compound, system, functional, remark, result
atomic oxygen adsorbed on rhodium (211), -, rev-vdW-DF2, this method missed its lab check, ΔE_f [H2O(g)/H2(g) reference] 0.09 eV
"NiI adsorbed on the NiSi (010) facet terminated by nickel and silicon (b axis shortest, c axis longest)", -, optB88-vdW//rev-vdW-DF2, the same calculation in rev-vdW-DF2 missed its lab check, "formation energy (reference species: Ni(s), HI(g), H2(g)) -2.14 eV"
an N vacancy near the interface of SiO2 on the polar faces of GaN, "3.9 Å into the GaN from interface 1, the Ga face, (0001), of GaN against SiO2, at a site bonded to 4 Ga, Fermi level at the VBM of GaN, against N2 molecules", HSE06, one site in one model; not checked against measurements, formation energy of the defect with charge q = +2 0.61 eV; formation energy of the defect with charge q = +1 1.08 eV; formation energy of the defect with charge q = 0 3.97 eV; formation energy of the defect with charge q = -1 6.91 eV
N on O's site in amorphous In-Ga-Zn oxide (In:Ga:Zn = 10:1:1), "at an O site originally bonded to In at 2.09 Å, In at 2.15 Å, In at 2.18 Å, Fermi level at the conduction band minimum, against ½N2 and ½O2", DD-PBE0, "a learned potential made the glass; not checked against measurements, and a related check on crystals missed; one site in one model", formation energy at charge +1 5.43 eV; formation energy at charge -1 4.00 eV
C vacancy near the interface of SiO2 on 4H-SiC(11-20), "3.8 Å into the 4H-SiC from interface 1, at a site bonded to 4 Si, Fermi level at the VBM of 4H-SiC, against graphite", HSE06, one site in one model; not checked against measurements, formation energy of the defect with charge q = +2 1.68 eV; formation energy of the defect with charge q = +1 3.19 eV; formation energy of the defect with charge q = 0 4.84 eV; formation energy of the defect with charge q = -1 7.67 eV; formation energy of the defect with charge q = -2 10.50 eV
N_O defect in a-In-Ga-Zn-O with a cation ratio of In:Ga:Zn = 1:1:2, "oxygen position formerly bound to zinc at 1.96, 1.97 and 2.12 Å and indium at 2.17 Å, Fermi level at the bottom of the conduction band, relative to half a molecule each of N2 and O2", DD-PBE0, "a learned potential made the glass; not checked against measurements, and a related check on crystals missed; a single hole may be bound too weakly; one site in one model", formation energy at charge 0 4.56 eV
"near-interface V_O, SiO2 on Si-strained Si0.5Ge0.5(001)", "0.1 Å into the Si0.5Ge0.5 from interface 2, at a site bonded to 2 Si, Fermi level at the VBM of Si0.5Ge0.5, against O2 molecules", r2SCAN, one site in one model; not checked against measurements, formation energy of the defect with charge q = 0 5.39 eV
"Mo(OH)/MoSi2(10-11) (hexagonal phase, Si termination)", -, rev-vdW-DF2, this method missed its lab check, "formation energy (reference species: Mo(s), H2O(g), H2(g)) -0.44 eV"
TiCpCl adsorbed on Al-terminated γ-TiAl(110), -, optB88-vdW//rev-vdW-DF2, the same calculation in rev-vdW-DF2 missed its lab check, "E_form using solid Ti and CH4, HCl and H2 gases as references 2.11 eV"
adsorbed IrH(CO)3 on Al/Ir-terminated IrAl(110), -, optB88-vdW//rev-vdW-DF2, "the same calculation in rev-vdW-DF2 missed its lab check; some starts fell apart, so it may be short-lived", "E_form using solid Ir and CH4, H2O and H2 gases as references 3.45 eV"
adsorbed SiH2Cl on Si-terminated C54-TiSi2(111), -, rev-vdW-DF2, this method missed its lab check, "formation energy relative to SiH4(g), HCl(g) and H2(g) -1.35 eV"
CH2C(C)CCHCHC(C)CCHO adsorbed on Ru(0001), -, rev-vdW-DF2, this method missed its lab check, "formation energy relative to CH4(g), H2O(g) and H2(g) 10.61 eV"
O vacancy near an interface of the HfO2/SiO2/Si(001) stack, "1.6 Å into the amorphous HfO2 from interface 2, the first interface of SiO2 with HfO2, at a site bonded to 3 Hf, Fermi level at the VBM of Si, against O2 molecules", HISS, one site in one model; not checked against measurements, formation energy of the defect with charge q = +1 4.22 eV; formation energy of the defect with charge q = -1 8.10 eV
O_i near the a-Al2O3/bixbyite In2O3(001) interface, "1.9 Å into the amorphous Al2O3 from interface 2, bonded to 2 Al + 1 In at charge +2, bonded to 4 Al at charge -2, Fermi level at the VBM of bixbyite In2O3, against O2 molecules", r2SCAN, one site in one model; not checked against measurements, formation energy of the defect with charge q = -2 4.34 eV
"RuO/RuSi(110) (CsCl-type, Ru/Si-terminated)", -, optB88-vdW//rev-vdW-DF2, the same calculation in rev-vdW-DF2 missed its lab check, "formation energy (reference species: Ru(s), H2O(g), H2(g)) 1.73 eV"
CH2NCH adsorbed on Ir(111), -, rev-vdW-DF2, this method missed its lab check, "formation energy relative to CH4(g), NH3(g) and H2(g) 2.06 eV"
cyclo[CCHCH2CH2CHCHCHCH] on Si-terminated IrSi(011) (axes b < a < c), -, optB88-vdW//rev-vdW-DF2, the same calculation in rev-vdW-DF2 missed its lab check, ΔE_f [CH4(g)/H2(g) reference] 7.96 eV
adsorbed Ni(CH3C(O)CHC(CH2)O) on Ni(111), -, optB88-vdW//rev-vdW-DF2, the same calculation in rev-vdW-DF2 missed its lab check, "E_form using solid Ni and CH4, H2O and H2 gases as references 5.07 eV"
CCC adsorbed on Si-terminated MnP-type RhSi(011) (axes b < a < c), -, RPBE//rev-vdW-DF2, the same calculation in rev-vdW-DF2 missed its lab check, ΔE_f [CH4(g)/H2(g) reference] 7.37 eV
Ni(CH2CHCH2)Cp adsorbed on Al/Ni-terminated NiAl(110) precovered with 0.6 Ni(Cp) per nm², A = 1.64 nm², RPBE//rev-vdW-DF2, the same calculation in rev-vdW-DF2 missed its lab check on clean surfaces, formation energy (against Ni(CH2CHCH2)Cp(g)) 0.30 eV
interstitial N2 in amorphous In-Zn-O (In:Zn = 1:2), "at a site beside a void where it rests at charge 0 as an N2 molecule, with N bonded to Zn at 2.07 Å, and N bonded to In at 2.62 Å, Fermi level at the conduction band minimum, against N2 gas", HSE06 (relaxed in HSE06), a learned potential made the glass; not checked against measurements; without dispersion; one site in one model, formation energy at charge 0 1.49 eV
near-interfacial H_i defect in an a-HfO2/a-In2O3 stack, "2.1 Å from interface 2 in a-In2O3, bonded to 1 O for q = +1 and to 1 In for q = -1, E_F at the VBM of a-In2O3, relative to H2 molecules", HSE06, one site in one model; not checked against measurements, formation energy of the defect with charge q = +1 -3.36 eV
Mo/N-terminated β-Mo2N(001) with adsorbed PF, -, optB88-vdW//rev-vdW-DF2, "the same calculation in rev-vdW-DF2 missed its lab check; some starts fell apart, so it may be short-lived", "formation energy relative to HF(g), PH3(g) and H2(g) -2.73 eV"
an interstitial O2 molecule in amorphous In-Ga-Zn oxide (In:Ga:Zn = 4:2:3), "mean over sites beside voids, Fermi level at the conduction band minimum, against O2 gas", HISS, "a learned potential made the glass; not checked against measurements, and a related check on crystals missed; without dispersion", formation energy at charge -1 0.07 eV; formation energy at charge -2 -0.56 eV; formation energy at charge 0 1.36 eV
adsorbed CH2C(CH)NCH on Si-terminated CoSi2(111), -, rev-vdW-DF2, this method missed its lab check, "formation energy relative to CH4(g), NH3(g) and H2(g) 5.16 eV"
adsorbed CH3C(C)CH on Al/Sc-terminated Al3Sc(111), -, RPBE//rev-vdW-DF2, the same calculation in rev-vdW-DF2 missed its lab check, ΔE_f [CH4(g)/H2(g) reference] 5.24 eV
H(ads) as an atomic adsorbate on Al-terminated Al3Ta(110), -, r²SCAN+rVV10//rev-vdW-DF2, the same calculation in rev-vdW-DF2 missed its lab check, energy of formation from H2(g) 0.05 eV
O vacancy near the interface of monoclinic HfO2(001) on amorphous SiO2, "3.5 Å into the monoclinic HfO2 from interface 2, at a site bonded to 3 Hf, Fermi level at the VBM of monoclinic HfO2, against O2 molecules", HISS, one site in one model; not checked against measurements, formation energy of the defect with charge q = 0 6.86 eV; formation energy of the defect with charge q = -1 13.00 eV; formation energy of the defect with charge q = -2 19.23 eV
adsorbed RhHF5 on Al/Rh-terminated RhAl(110), -, RPBE//rev-vdW-DF2, "the same calculation in rev-vdW-DF2 missed its lab check; the surface itself rearranges; some starts fell apart, so it may be short-lived", "formation energy (reference species: Rh(s), HF(g), H2(g)) 1.75 eV"
ring-closed C(CH2CH3)(SiI)CHCHCHCH adsorbed on the silicon-terminated (111) face of NiSi2, -, RPBE//rev-vdW-DF2, the same calculation in rev-vdW-DF2 missed its lab check, "formation energy relative to CH4(g), SiH4(g), HI(g) and H2(g) 7.64 eV"
adsorbed RuCl on Al-terminated RuAl(100), -, optB88-vdW//rev-vdW-DF2, the same calculation in rev-vdW-DF2 missed its lab check, "formation energy (reference species: Ru(s), HCl(g), H2(g)) -0.67 eV"
N_O defect in a-In-Ga-Zn-O with a cation ratio of In:Ga:Zn = 2:1:1, "threefold O site in the pristine host with Ga at 1.87 Å and In at 2.05 and 2.14 Å, E_F = E_C, ½N2 and ½O2 as references", HISS, "a learned potential made the glass; not checked against measurements, and a related check on crystals missed; one site in one model", formation energy at charge +1 6.59 eV; formation energy at charge -1 4.08 eV